Computed values

CaRhIn (#62), relaxed using the r2SCAN functional, b the shortest axis and c the longest / r²SCAN + spin-orbit coupling + Boltzmann transport with a constant mean free path (remark: the same calculation in r2SCAN missed its lab check; a component's sign depends on the scattering that is assumed) / ordinary RH at 295 K (H ∥ a, low-field limit, negative if electron-like): -1.36 ×10⁻¹⁰ m³/C / low-field Hall coefficient R0 for H ∥ b at T = 295 K: -6.40 ×10⁻¹⁰ m³/C / low-field ordinary Hall coefficient RH at 295 K for B ∥ c: -1.36 ×10⁻¹⁰ m³/C / ordinary Hall effect (OHE) coefficient averaged over orientations at 295 K (weak field, negative for electrons): -3.04 ×10⁻¹⁰ m³/C
MgGa (I41/a), r2SCAN structure / PBEsol + Boltzmann transport with a constant relaxation time (remark: the same calculation in r2SCAN missed its lab check on Hall coefficients for a constant mean free path) / ordinary RH at 295 K (H ∥ a, low-field limit, negative if electron-like): -0.399 ×10⁻¹⁰ m³/C / low-field ordinary Hall coefficient RH at 295 K for B ∥ c: 1.53 ×10⁻¹⁰ m³/C / ordinary Hall effect (OHE) coefficient averaged over orientations at 295 K (weak field, negative for electrons): 0.244 ×10⁻¹⁰ m³/C
Hg₃Tl (#221), crystal structure from r2SCAN / HSE06 + Boltzmann transport with a constant relaxation time (remark: the same calculation in r2SCAN missed its lab check on Hall coefficients for a constant mean free path) / ordinary RH (295 K, B → 0): -4.34 ×10⁻¹⁰ m³/C
HfPdGa (#190), crystal structure from r2SCAN / HSE06 + Boltzmann transport with a constant relaxation time (remark: the same calculation in r2SCAN missed its lab check on Hall coefficients for a constant mean free path; so anisotropic that a polycrystal's value can lie far from the mean) / ordinary RH at 295 K (H ∥ a, low-field limit, negative if electron-like): -17.0 ×10⁻¹⁰ m³/C / low-field ordinary Hall coefficient RH at 295 K for B ∥ c: -28.4 ×10⁻¹⁰ m³/C / ordinary Hall effect (OHE) coefficient averaged over orientations at 295 K (weak field, negative for electrons): -20.8 ×10⁻¹⁰ m³/C
Na₂Tl (#20), at the r2SCAN equilibrium geometry, lattice constants ordered a < c < b / LAK + Boltzmann transport with a constant mean free path (remark: the same calculation in r2SCAN missed its lab check) / ordinary RH at 295 K (H ∥ a, low-field limit, negative if electron-like): 18.1 ×10⁻¹⁰ m³/C / low-field Hall coefficient R0 for H ∥ b at T = 295 K: -57.6 ×10⁻¹⁰ m³/C / low-field ordinary Hall coefficient RH at 295 K for B ∥ c: -75.3 ×10⁻¹⁰ m³/C / ordinary Hall effect (OHE) coefficient averaged over orientations at 295 K (weak field, negative for electrons): -38.2 ×10⁻¹⁰ m³/C
BaBi₃ (#221), crystal structure from r2SCAN / r²SCAN + Boltzmann transport with a constant mean free path (remark: this method missed its lab check; without dispersion, so weakly bound layers or chains may lie too far apart; the lattice has imaginary phonons at 295 K in one or more functionals; the bands' parts of the mean Hall coefficient nearly cancel, so unequal scattering could change even its sign) / ordinary RH (295 K, B → 0): 1.27 ×10⁻¹⁰ m³/C
FeSi-type PdAl, crystal structure from r2SCAN / LAK + Boltzmann transport with a constant mean free path (remark: the same calculation in r2SCAN missed its lab check) / ordinary RH (295 K, B → 0): 6.77 ×10⁻¹⁰ m³/C
pyrite-type CuSe₂, crystal structure from r2SCAN / PBEsol + Boltzmann transport with a constant mean free path (remark: the same calculation in r2SCAN missed its lab check) / ordinary RH (295 K, B → 0): 1.93 ×10⁻¹⁰ m³/C
La₃Pt₃Bi₄ (#220), crystal structure from r2SCAN / HSE06 + Boltzmann transport with a constant relaxation time (remark: the same calculation in r2SCAN missed its lab check on Hall coefficients for a constant mean free path; without dispersion, so weakly bound layers or chains may lie too far apart) / ordinary RH (295 K, B → 0): -14.4 ×10⁻¹⁰ m³/C
NaZn4Sb3 (P63/mmc), r2SCAN structure / LAK + Boltzmann transport with a constant relaxation time (remark: the same calculation in r2SCAN missed its lab check on Hall coefficients for a constant mean free path; its Fermi surface is small, so slight doping could change this greatly; it has a gap, or nearly one, in some functional, so may be no metal; the mean Hall coefficient's sign depends on the scattering that is assumed; may not be converged; so anisotropic that a polycrystal's value can lie far from the mean) / ordinary RH at 295 K (H ∥ a, low-field limit, negative if electron-like): 65.1 ×10⁻¹⁰ m³/C / low-field ordinary Hall coefficient RH at 295 K for B ∥ c: -927 ×10⁻¹⁰ m³/C / ordinary Hall effect (OHE) coefficient averaged over orientations at 295 K (weak field, negative for electrons): -266 ×10⁻¹⁰ m³/C
Lu₆Ni₂Ga (#71), relaxed using the r2SCAN functional, a the shortest axis and c the longest / HSE06 + Boltzmann transport with a constant relaxation time (remark: the same calculation in r2SCAN missed its lab check on Hall coefficients for a constant mean free path; a component's sign depends on the scattering that is assumed) / ordinary RH at 295 K (H ∥ a, low-field limit, negative if electron-like): -1.42 ×10⁻¹⁰ m³/C / low-field Hall coefficient R0 for H ∥ b at T = 295 K: 15.0 ×10⁻¹⁰ m³/C / low-field ordinary Hall coefficient RH at 295 K for B ∥ c: 7.17 ×10⁻¹⁰ m³/C / ordinary Hall effect (OHE) coefficient averaged over orientations at 295 K (weak field, negative for electrons): 6.92 ×10⁻¹⁰ m³/C
LiIrAl₂ (#225), crystal structure from r2SCAN / LAK + Boltzmann transport with a constant mean free path (remark: the same calculation in r2SCAN missed its lab check) / ordinary RH (295 K, B → 0): 0.432 ×10⁻¹⁰ m³/C
Pt3Al (I4/mcm), r2SCAN structure / LAK + Boltzmann transport with a constant relaxation time (remark: the same calculation in r2SCAN missed its lab check on Hall coefficients for a constant mean free path; the lattice has imaginary phonons at 295 K in one or more functionals; the mean Hall coefficient's sign depends on the scattering that is assumed) / ordinary RH at 295 K (H ∥ a, low-field limit, negative if electron-like): 0.627 ×10⁻¹⁰ m³/C / low-field ordinary Hall coefficient RH at 295 K for B ∥ c: 2.38 ×10⁻¹⁰ m³/C / ordinary Hall effect (OHE) coefficient averaged over orientations at 295 K (weak field, negative for electrons): 1.21 ×10⁻¹⁰ m³/C
ZrCu2Cd (Fm-3m) / PBEsol + Boltzmann transport with electron-phonon scattering (remark: the same calculation in r2SCAN missed its lab check on Hall coefficients for a constant mean free path) / ordinary RH (295 K, B → 0): 1.77 ×10⁻¹⁰ m³/C / phonon-limited μH(295 K): 11 cm²/(V s)
ThSi2-type YSi₂ (#141), crystal structure from r2SCAN / PBEsol + Boltzmann transport with a constant relaxation time (remark: the same calculation in r2SCAN missed its lab check on Hall coefficients for a constant mean free path) / ordinary RH at 295 K (H ∥ a, low-field limit, negative if electron-like): -0.863 ×10⁻¹⁰ m³/C / low-field ordinary Hall coefficient RH at 295 K for B ∥ c: -4.26 ×10⁻¹⁰ m³/C / ordinary Hall effect (OHE) coefficient averaged over orientations at 295 K (weak field, negative for electrons): -1.99 ×10⁻¹⁰ m³/C
Ta2CrB2 (P4/mbm), r2SCAN structure / r²SCAN + Boltzmann transport with a constant relaxation time (remark: this method missed its lab check on Hall coefficients for a constant mean free path; a component's sign depends on the scattering that is assumed) / ordinary RH at 295 K (H ∥ a, low-field limit, negative if electron-like): -12.5 ×10⁻¹⁰ m³/C / low-field ordinary Hall coefficient RH at 295 K for B ∥ c: -25.8 ×10⁻¹⁰ m³/C / ordinary Hall effect (OHE) coefficient averaged over orientations at 295 K (weak field, negative for electrons): -16.9 ×10⁻¹⁰ m³/C
Mg₅Hg₃ (#193), crystal structure from r2SCAN / HSE06 + Boltzmann transport with a constant relaxation time (remark: the same calculation in r2SCAN missed its lab check on Hall coefficients for a constant mean free path) / ordinary RH at 295 K (H ∥ a, low-field limit, negative if electron-like): 4.44 ×10⁻¹⁰ m³/C / low-field ordinary Hall coefficient RH at 295 K for B ∥ c: 4.84 ×10⁻¹⁰ m³/C / ordinary Hall effect (OHE) coefficient averaged over orientations at 295 K (weak field, negative for electrons): 4.58 ×10⁻¹⁰ m³/C
Li2PdGa (F-43m) / PBEsol + Boltzmann transport with electron-phonon scattering (remark: the same calculation in r2SCAN missed its lab check on Hall coefficients for a constant mean free path) / ordinary RH (295 K, B → 0): 0.742 ×10⁻¹⁰ m³/C / phonon-limited μH(295 K): 9.0 cm²/(V s)
A15 Nb₃Si (#223), crystal structure from r2SCAN / PBEsol + Boltzmann transport with a constant mean free path (remark: the same calculation in r2SCAN missed its lab check; the lattice has imaginary phonons at 295 K in one or more functionals) / ordinary RH (295 K, B → 0): 1.68 ×10⁻¹⁰ m³/C
SrAu₅ (#191), crystal structure from r2SCAN / r²SCAN + spin-orbit coupling + Boltzmann transport with a constant mean free path (remark: the same calculation in r2SCAN missed its lab check) / ordinary RH at 295 K (H ∥ a, low-field limit, negative if electron-like): -1.81 ×10⁻¹⁰ m³/C / low-field ordinary Hall coefficient RH at 295 K for B ∥ c: -6.01 ×10⁻¹⁰ m³/C / ordinary Hall effect (OHE) coefficient averaged over orientations at 295 K (weak field, negative for electrons): -3.21 ×10⁻¹⁰ m³/C
BaPt5 (P6/mmm), r2SCAN structure / LAK + Boltzmann transport with a constant relaxation time (remark: the same calculation in r2SCAN missed its lab check on Hall coefficients for a constant mean free path; the mean Hall coefficient's sign depends on the scattering that is assumed; may not be converged) / ordinary RH at 295 K (H ∥ a, low-field limit, negative if electron-like): 1.37 ×10⁻¹⁰ m³/C / low-field ordinary Hall coefficient RH at 295 K for B ∥ c: 3.58 ×10⁻¹⁰ m³/C / ordinary Hall effect (OHE) coefficient averaged over orientations at 295 K (weak field, negative for electrons): 2.11 ×10⁻¹⁰ m³/C
B1 ScP / PBEsol + Boltzmann transport with electron-phonon scattering (remark: the same calculation in r2SCAN missed its lab check on Hall coefficients for a constant mean free path; the functionals disagree on the Hall coefficient's sign) / ordinary RH (295 K, B → 0): 0.873 ×10⁻¹⁰ m³/C / phonon-limited μH(295 K): 7.3 cm²/(V s)
A15 Mo₃Ga / r²SCAN + Boltzmann transport with electron-phonon scattering (remark: this method missed its lab check on Hall coefficients for a constant mean free path) / ordinary RH (295 K, B → 0): -0.537 ×10⁻¹⁰ m³/C / phonon-limited μH(295 K): 2.1 cm²/(V s)
L21 ScAg₂In / r²SCAN + Boltzmann transport with electron-phonon scattering (remark: this method missed its lab check on Hall coefficients for a constant mean free path) / ordinary RH (295 K, B → 0): 0.648 ×10⁻¹⁰ m³/C / phonon-limited μH(295 K): 3.3 cm²/(V s)